Computed values

r2SCAN+rVV10 run on amorphous B–C–H (10 at.% B, 76 at.% C and 14 at.% H, mass density 1.926 g cm⁻³) (remark: a learned potential made the glass) finished: constant-volume specific heat (harmonic approximation, 100 K) = 0.173 J g⁻¹ K⁻¹, constant-volume specific heat (harmonic approximation, 150 K) = 0.334 J g⁻¹ K⁻¹, constant-volume specific heat (harmonic approximation, 200 K) = 0.511 J g⁻¹ K⁻¹, constant-volume specific heat (harmonic approximation, 250 K) = 0.691 J g⁻¹ K⁻¹, constant-volume specific heat (harmonic approximation, 300 K) = 0.864 J g⁻¹ K⁻¹, constant-volume specific heat (harmonic approximation, 400 K) = 1.17 J g⁻¹ K⁻¹
r2SCAN+rVV10 run on amorphous Ge₁₀Sb₂₄Se₆₆ (remark: a learned potential made the glass) finished: constant-volume specific heat (harmonic approximation, 500 K) = 0.277 J g⁻¹ K⁻¹, constant-volume specific heat (harmonic approximation, 600 K) = 0.278 J g⁻¹ K⁻¹
r2SCAN+rVV10 run on amorphous Zr₀.₃₇Al₀.₃₄Ta₀.₂₉O₁.₉₇₅ (remark: a learned potential made the glass) finished: constant-volume specific heat (harmonic approximation, 500 K) = 0.507 J g⁻¹ K⁻¹, constant-volume specific heat (harmonic approximation, 600 K) = 0.528 J g⁻¹ K⁻¹
r2SCAN+rVV10 run on amorphous Si₀.₅₇Sr₀.₂₂Zr₀.₁₅Al₀.₀₆O₁.₇₅ (remark: a learned potential made the glass) finished: constant-volume specific heat (harmonic approximation, 100 K) = 0.239 J g⁻¹ K⁻¹, constant-volume specific heat (harmonic approximation, 150 K) = 0.353 J g⁻¹ K⁻¹, constant-volume specific heat (harmonic approximation, 200 K) = 0.445 J g⁻¹ K⁻¹, constant-volume specific heat (harmonic approximation, 250 K) = 0.518 J g⁻¹ K⁻¹, constant-volume specific heat (harmonic approximation, 300 K) = 0.578 J g⁻¹ K⁻¹, constant-volume specific heat (harmonic approximation, 400 K) = 0.664 J g⁻¹ K⁻¹
r2SCAN run on amorphous B₁₀C₉Fe₈₁ (remark: a learned potential made the glass) finished: constant-volume specific heat (harmonic approximation, 100 K) = 0.230 J g⁻¹ K⁻¹, constant-volume specific heat (harmonic approximation, 150 K) = 0.331 J g⁻¹ K⁻¹, constant-volume specific heat (harmonic approximation, 200 K) = 0.391 J g⁻¹ K⁻¹, constant-volume specific heat (harmonic approximation, 250 K) = 0.429 J g⁻¹ K⁻¹, constant-volume specific heat (harmonic approximation, 300 K) = 0.454 J g⁻¹ K⁻¹, constant-volume specific heat (harmonic approximation, 400 K) = 0.482 J g⁻¹ K⁻¹
r2SCAN+rVV10 run on amorphous Ga₂₃Sb₇Te₇₀ (remark: a learned potential made the glass) finished: constant-volume specific heat (harmonic approximation, 500 K) = 0.217 J g⁻¹ K⁻¹, constant-volume specific heat (harmonic approximation, 600 K) = 0.217 J g⁻¹ K⁻¹
r2SCAN+rVV10 run on amorphous As30Te26S24Se20 (remark: a learned potential made the glass) finished: constant-volume specific heat (harmonic approximation, 500 K) = 0.308 J g⁻¹ K⁻¹, constant-volume specific heat (harmonic approximation, 600 K) = 0.310 J g⁻¹ K⁻¹
r2SCAN run on amorphous Ni₃₄P₁₇Ti₂₄Zr₂₅ (remark: a learned potential made the glass) finished: constant-volume specific heat (harmonic approximation, 500 K) = 0.406 J g⁻¹ K⁻¹, constant-volume specific heat (harmonic approximation, 600 K) = 0.410 J g⁻¹ K⁻¹
r2SCAN run on amorphous Ge₂₂Nb₇₈ (remark: a learned potential made the glass) finished: constant-volume specific heat (harmonic approximation, 100 K) = 0.179 J g⁻¹ K⁻¹, constant-volume specific heat (harmonic approximation, 150 K) = 0.226 J g⁻¹ K⁻¹, constant-volume specific heat (harmonic approximation, 200 K) = 0.248 J g⁻¹ K⁻¹, constant-volume specific heat (harmonic approximation, 250 K) = 0.259 J g⁻¹ K⁻¹, constant-volume specific heat (harmonic approximation, 300 K) = 0.266 J g⁻¹ K⁻¹, constant-volume specific heat (harmonic approximation, 400 K) = 0.273 J g⁻¹ K⁻¹
r2SCAN+rVV10 run on amorphous Sn₀.₅₆Si₀.₃Al₀.₁₄O₁.₉₃ (remark: a learned potential made the glass) finished: constant-volume specific heat (harmonic approximation, 500 K) = 0.566 J g⁻¹ K⁻¹, constant-volume specific heat (harmonic approximation, 600 K) = 0.592 J g⁻¹ K⁻¹
r2SCAN+rVV10 run on amorphous Hf59Al29Zr12 oxide (remark: a learned potential made the glass) finished: constant-volume specific heat (harmonic approximation, 100 K) = 0.130 J g⁻¹ K⁻¹, constant-volume specific heat (harmonic approximation, 150 K) = 0.200 J g⁻¹ K⁻¹, constant-volume specific heat (harmonic approximation, 200 K) = 0.259 J g⁻¹ K⁻¹, constant-volume specific heat (harmonic approximation, 250 K) = 0.303 J g⁻¹ K⁻¹, constant-volume specific heat (harmonic approximation, 300 K) = 0.337 J g⁻¹ K⁻¹, constant-volume specific heat (harmonic approximation, 400 K) = 0.381 J g⁻¹ K⁻¹
r2SCAN+rVV10 run on amorphous Ge30Se61Te9 (remark: a learned potential made the glass) finished: constant-volume specific heat (harmonic approximation, 100 K) = 0.208 J g⁻¹ K⁻¹, constant-volume specific heat (harmonic approximation, 150 K) = 0.250 J g⁻¹ K⁻¹, constant-volume specific heat (harmonic approximation, 200 K) = 0.271 J g⁻¹ K⁻¹, constant-volume specific heat (harmonic approximation, 250 K) = 0.282 J g⁻¹ K⁻¹, constant-volume specific heat (harmonic approximation, 300 K) = 0.289 J g⁻¹ K⁻¹, constant-volume specific heat (harmonic approximation, 400 K) = 0.296 J g⁻¹ K⁻¹